According to r2SCAN meta-GGA, HfTiSi (Fmmm) has an enthalpy of formation of -0.72 eV atom⁻¹.